Calculated properties

## MgPd₉Cu₂ (space group P4/mmm, tetragonal), neutral missing Pd atom (v_Pd) (site 4 of 4), 48-atom cell, from the pure elements
hybrid DFT (HSE06) results
remark: doubtful: it includes the strain energy of another functional's geometry
formation energy: 1.29 eV

## In4PSb3 (space group R3m), neutral Sb interstitial, 32-atom cell, from the pure elements
DFT (PBEsol) results
remark: doubtful: a label or description may not fit the structure that was computed
formation energy: 1.97 eV

## Cd₅ZnS₅Te (space group P3m1, trigonal), neutral missing Cd atom (v_Cd) (site 5 of 5), 36-atom cell, from the pure elements
MACE-MPA-0 (machine-learned potential) results
formation energy: 1.19 eV

## TiTa3Mn8 (space group P3m1), neutral Mn vacancy (site 1 of 4), 36-atom cell, from the pure elements
DFT (PBEsol) results
formation energy: 2.71 eV

## TiCu₆Al₆ (space group C2/m, monoclinic), neutral Cu-on-Al antisite defect (Cu_Al) (site 1 of 3), 26-atom cell, from the pure elements
DFT (PBEsol) results
formation energy: 0.70 eV

## PbFCl-type YOCl, neutral missing Cl atom (v_Cl), 24-atom cell, from the pure elements
r²SCAN+rVV10 results
remark: doubtful: it includes the strain energy of another functional's geometry
formation energy: 4.72 eV

## Na4CdAs2 (space group R-3m), neutral Na vacancy (10-fold site), 28-atom cell, from the pure elements
DFT (PBEsol) results
formation energy: 1.75 eV

## ThPtAl (space group P31m), neutral Pt vacancy (6-fold site), 54-atom cell, from the pure elements
MS-PBEl results
remark: doubtful: it includes the strain energy of another functional's geometry
formation energy: 4.55 eV

## ordered Ga₀.₅Al₀.₅As₀.₂₅Sb₀.₇₅ (space group Pm, monoclinic), neutral missing Sb atom (v_Sb) (site 6 of 6), 32-atom cell, from the pure elements
DFT (r2SCAN) results
formation energy: 3.08 eV

## B2 ScPd, neutral O interstitial (Oᵢ), 32-atom cell, Sc-rich
MACE-MPA-0 (machine-learned potential) results
formation energy: -3.42 eV

## ordered Sn₀.₅Ge₀.₅InP₂ (space group Fmm2, orthorhombic), neutral In-on-Sn antisite defect (In_Sn), 32-atom cell, from the pure elements
MACE-MPA-0 (machine-learned potential) results
remark: doubtful: it relaxed to a cell whose proportions differ from the given one's by over 8%
formation energy: -0.36 eV

## Sc₂HfRu₃ (space group P4/mmm, tetragonal), neutral Sc-on-Hf antisite defect (Sc_Hf), 24-atom cell, from the pure elements
hybrid DFT (HSE06) results
remark: doubtful: it includes the strain energy of another functional's geometry
formation energy: 0.80 eV

## MgLaCoAl₂ (space group P4/mmm, tetragonal), neutral Al-on-La antisite defect (Al_La), 30-atom cell, from the pure elements
SOGGA results
formation energy: 2.60 eV

## Ga₆AlAs₄Sb₃ (space group P1, triclinic), neutral interstitial Al (Alᵢ), 28-atom cell, from the pure elements
vdW-DF3-opt2 results
remark: doubtful: it includes the strain energy of another functional's geometry
formation energy: 2.38 eV

## Ca2MgZnBi4 (space group I-4m2), neutral Zn-on-Bi antisite (4-fold site), 32-atom cell, from the pure elements
DFT (PBEsol) results
formation energy: 1.48 eV

## Ba₈Pd₃Cu (space group R-3m, rhombohedral), neutral missing Ba atom (v_Ba) (next to 3 Pd), 24-atom cell, from the pure elements
PET-MAD-S 1.6 (machine-learned potential) results
formation energy: 2.17 eV

## ScRh₆Ga₅ (space group C2/m, monoclinic), neutral missing Rh atom (v_Rh) (next to 6 Ga, 6 Rh and 2 Sc), 36-atom cell, from the pure elements
DFT (PBEsol) results
formation energy: 1.42 eV

## Rh₃Cu₃S₈ (space group R-3m, rhombohedral), neutral missing S atom (v_S) (next to 2 Cu and 2 Rh), 28-atom cell, from the pure elements
optB88-vdW results
remark: doubtful: it includes the strain energy of another functional's geometry
formation energy: 1.76 eV

## RhP₃ (space group Im-3, cubic), neutral P-on-Rh antisite defect (P_Rh), 32-atom cell, Rh-rich
MACE-MPA-0 (machine-learned potential) results
formation energy: 3.53 eV

## CaZrTi₂O₇ (space group C2, monoclinic), neutral interstitial O (Oᵢ), 33-atom cell, from the pure elements
DFT (r2SCAN) results
formation energy: 0.67 eV

## YPt₂Al₃ (space group P-3m1, trigonal), neutral N interstitial (Nᵢ), 54-atom cell, from the pure elements
r²SCAN+D3(BJ) results
remark: doubtful: it includes the strain energy of another functional's geometry
formation energy: -1.44 eV

## K₂ScTlI₆ (space group R3, rhombohedral), neutral missing I atom (v_I) (site 2 of 2), 30-atom cell, from the pure elements
DFT (LDA) results
remark: doubtful: it includes the strain energy of another functional's geometry
formation energy: 2.95 eV

## K2PbSSe (space group P-1), neutral Se vacancy, 30-atom cell, from the pure elements
DFT (PBEsol) results
remark: doubtful: it relaxed to a cell whose proportions differ from the given one's by over 8%
formation energy: 2.27 eV

## Sc₂CS (space group R-3m, rhombohedral), neutral missing C atom (v_C), 28-atom cell, from the pure elements
DFT (PBEsol) results
formation energy: 0.82 eV